DFT results

tetragonal KCu₂PO₄ (I4̄2m) by DFT (r2SCAN) -> theoretical band gap 0.74 eV
orthorhombic antimony(III) sulfide by CAM-B3LYP -> theoretical band gap 4.22 eV [lab value: band gap = 1.78 eV (298 K, direct)]
monoclinic NbWRu₂Ni₄Si₁₀ (C2), at 4.5 gigapascals by DFT (PBEsol) -> theoretical band gap 0.00 eV
orthorhombic HfPtGe (Pnma), +0.5% equibiaxial strain in (010) by hybrid DFT (HSE06) -> theoretical band gap 0.00 eV